DFT (PBEsol) gives perovskite-phase SrTiO3 with Ba occupying 4 of the Sr sites in 8 formula units (one quasi-random cell, (111) film at 0% biaxial strain, space group Cc) (remark: not checked against measurements; for one orientation of the dopants) a lowest zone-center optical phonon (40-atom cell, no LO-TO splitting) of 90 cm-1 and a highest zone-center optical phonon (40-atom cell, no LO-TO splitting) of 798 cm-1.